First-principles data

Sc2RuAu in P4_2/mmc, tetragonal
functional: PET-OMAD-S (machine-learned potential)
isotropic aggregate VS: 2.352 km s⁻¹
elastic Debye temperature θD: 303.7 K